First-principles data

When the band of the O-H stretch of hydrogen-bonded OH bonded to Si (one mode per cell) at the reacting site after the step O-Mo(NMe2)3* → O-MoH(NMe2)2* + MeN=CH2 (earlier: Mo(NMe2)4 binds at O-H and loses NMe2 as HNMe2) on (101) surface of α-cristobalite SiO2 with 4.9 Q³ silanols/nm² (1.6 nm² supercell) is calculated with DFT-PBEsol (remark: such values missed their lab check in r2SCAN+rVV10; the product may have lower forms), the ω_harm is 3251 1/cm.
When Al on Y's site next to Ge on Y's site in cubic Y2O3 in Ia-3 (charge +1, C1 symmetry, local vibrational mode: the only one found about its light atoms, mostly of atoms other than the defect's Al) is calculated with HSE06 at r2SCAN's lattice (remark: its lab check passed, but had no case like this; may lie within the host's longitudinal optical band), the harmonic vibrational wavenumber is 638 1/cm.
When the band of the symmetric C-H stretch of CH3 bonded to Si (mixed with the symmetric C-H stretch of CH3 bonded to Ga; one mode per cell) at the reacting site after the step Ga(CH3)3(g) → Ga(CH3)2* + CH3* (at two bonded surface atoms (bare Si and bare Si)) on otherwise H-terminated Si(110) (1.3 nm² supercell) is calculated with DFT-PBEsol (remark: the product may have lower forms), the ω_harm is 2932 1/cm.
We ran HSE06 at r2SCAN's lattice on a pair made of Be in an interstitial position and a Fe substitutional on Ga (Be(i)–Fe(Ga)) in GaN (charge +1, Cs symmetry, local vibrational mode: the 3rd highest of 7, in a phonon gap) (remark: its lab check passed, but had no case like this) and found that its harmonic vibrational wavenumber is 517 1/cm.